Computed values

| formula | symmetry | observed | theory | remark | result |
|---|---|---|---|---|---|
| cubic NiFe | Pm-3m | Fe0.5Ni0.5 (alloy, Fm-3m): ordered moment = 2.6 μB (for Fe, neutron diffraction and magnetometry) | PW91 | - | density of states within about 0.2 eV of the Fermi level 1.486 states/eV per atom; mean Fermi velocity 2.687 10⁵ m/s; spin polarisation near the Fermi level -78.33 %; largest spin moment on one atom 2.622 μB |
| Cu2Sb-type Mn2Sb | - | ordered moment = 3.9 μB (Cu2Sb type, for Mn, Mn2 site, antiparallel to Mn1) | DFT-PBEsol | not the ground state | density of states within about 0.2 eV of the Fermi level 0.948 states/eV per atom; spin polarisation near the Fermi level -44.35 %; largest spin moment on one atom 3.175 μB |